## trigonal GaB₄N₅ in #143, temperature: 300, grain: 20
Boltzmann equation in PET-MAD, on a structure that the potential relaxed and DFT didn't results
direction-averaged lattice thermal conductivity at room temperature from the phonon BTE with a machine-learning interatomic potential: 24.77 W/(m·K)
lattice contribution to the thermal conductivity at room temperature, maximum over all directions (Boltzmann transport, machine-learnt potential): 30.00 W/(m·K)
LTC in the most thermally resistive direction at room temperature from the phonon Boltzmann equation with MLIP force constants: 14.31 W/(m·K)
anisotropy factor κ_lat(max)/κ_lat(min) at room temperature from the BTE with MLIP force constants: 2.10
isotropic average of κ_l at room temperature in the absence of isotopic disorder (MLFF-based Boltzmann transport calculation): 26.98 W/(m·K)
average phonon linewidth-to-frequency ratio at room temperature from the Boltzmann transport equation with a machine-learned interatomic potential: 0.38 %

## CaLaO2 in I41/amd
DFT-r2SCAN results
ρ: 5.60 g/cc
decomposition energy (negative if stable): 122 meV per atom
electronic density of states at the Fermi level N(E_F): 0.31 per eV per atom

## rhombohedral LiAl₃ in #166, (10-11) facet
DFT-r2SCAN results
vacuum work function: 3.9 eV

## InPb2Bi in P4/mmm, (311) surface
r²SCAN+rVV10 results
vacuum work function: 4.0 eV

## TeSe5 in P1
r²SCAN+rVV10 results
bulk modulus K: 16 GPa

## monoclinic CaY₃O₂N₂ in #12
DFT-r2SCAN results
difference in %R between polarizations (λ = 633 nm): 38 points
avg. imaginary dielectric constant from band-to-band transitions (800–2500 nm): 1.8
spectrally averaged (700–1350 nm) volume-normalised absorption of a small nanosphere in water: 43.3 μm² per μm³
spectrally averaged (400–700 nm) volume-normalised absorption of a small nanosphere in water: 5.8 μm² per μm³

## triclinic ScZr₂TaO₈ in #2
DFT-r2SCAN results
calculated band gap: 3.8 eV

## trigonal Ca₂H₂Te in #164
r²SCANh results
cell volume per atom: 21 Å³ per atom

## AlB3N4 in P-43m, temperature: 300, mass of: Al, mass: 10.8
Boltzmann equation in r²SCAN, with Al's mass set to 10.8 results
average lattice thermal conductivity at room temperature (BTE, r2SCAN) with the atomic mass of one element changed: 147.74 W/(m·K)
largest eigenvalue of κ_lat (r2SCAN, phonon BTE, T = 300 K, one element's mass altered): 147.74 W/(m·K)
lattice thermal conductivity along the least conductive direction at room temperature (BTE, r2SCAN, one element's atomic mass modified): 147.74 W/(m·K)
κ_lat anisotropy ratio (max/min) at room temperature from the r2SCAN phonon BTE with mass substitution on a single element: 1.00
isotopically pure average lattice thermal conductivity at room temperature (r2SCAN, BTE, one element's mass changed): 162.19 W/(m·K)
mean fractional linewidth ⟨Γ/ω⟩ at room temperature from the phonon BTE (r2SCAN, one element assigned a different mass): 0.22 %

## cubic ordered GaAs₀.₈₇₅P₀.₁₂₅ in #216
DFT-r2SCAN results
net spin moment: 0.0 Bohr magnetons per atom

## Rb2Ag5Au5 in Pmmm
DFT-r2SCAN results
shear modulus of elasticity: 26 GPa
Young's modulus: 69 GPa

## tetragonal Li₂HfPt₂Au in #123, (111) facet
DFT-r2SCAN results
surface energy: 1.4 J/m2